When Hg3ZrS2F6 (space group P-3m1) is calculated with r²SCAN shifted to the HSE06 gap, the onset of direct absorption at 1 per μm is 5.13 eV, the calculated onset above band gap is 0.28 eV, the onset of direct absorption at 10 per μm is 5.53 eV, the direct absorption at 589 nm is 0.00 per μm and the efficiency of an ideal solar cell 0.5 μm thick by direct absorption is 0.0 %.